compound & space group & system & method & remark & result \\
\hline
Cu & Fm-3m, cubic & substrate-free layer, 0.72 nm thick, parallel to the (100) plane, 4 atomic layers, with 7.8 H atoms/nm² adsorbed in an ordered layer on the top face, 300 K, current along [001] & RPBE on rescaled r²SCAN geometries & not checked against measurements & width-normalized ballistic conductance 5.42 G₀/nm; G_ballistic/A 0.571 ×10¹⁵ S/m²; ballistic conductance per unit area normalised by its bulk value 0.544; σ/σ_bulk (same constant τ) 0.343; ballistic conductance normalized to the clean-film value in the same crystallographic direction 0.549 \\
Mo & Im-3m, cubic & substrate-free layer, 2.9 nm thick, parallel to the (110) plane, 13 atomic layers, with 7.1 H atoms/nm² adsorbed in an ordered layer on the top face, 300 K, current along [1-1-1] & PBEsol on rescaled r²SCAN geometries & not checked against measurements & width-normalized ballistic conductance 44.3 G₀/nm; G_ballistic/A 1.19 ×10¹⁵ S/m²; ballistic conductance per unit area normalised by its bulk value 0.923; σ/σ_bulk (same constant τ) 0.741; ballistic conductance normalized to the clean-film value in the same crystallographic direction 0.900 \\
MoP & P-6m2, hexagonal & substrate-free layer, 2.39 nm thick, parallel to the (0001) plane, 15 atomic layers, both faces Mo-terminated, 300 K, current along [11-20] & PBEsol on rescaled r²SCAN geometries & not checked against measurements & width-normalized ballistic conductance 19.4 G₀/nm; G_ballistic/A 0.636 ×10¹⁵ S/m²; ballistic conductance per unit area normalised by its bulk value 1.01; σ/σ_bulk (same constant τ) 0.676 \\